First-principles data

Compound; Space group; Method; Remark; Result
Mn3FeAsP3; #6; r2SCAN; metallic, and in good metals electrons carry most of the heat; "Pugh's ratio B/G 0.94; longitudinal speed of sound 6.00 km s⁻¹; transverse acoustic velocity 3.98 km s⁻¹; mean sound velocity v_m 4.36 km s⁻¹; characteristic Debye temperature Θ 553 K; minimum lattice thermal conductivity 1.4 W/m·K"
Li3CmSe3; #148; r2SCAN; -; VB1–VB2 splitting in the spin channel of the VBM 0.01 eV
ZrCuP; #187; r2SCAN; -; atomic volume 15 Å^3/atom
ErSCl; #59; r²SCAN+rVV10; -; "Er–Cl nearest-neighbor distance 2.63 Å; Er–S nearest-neighbor distance 2.68 Å"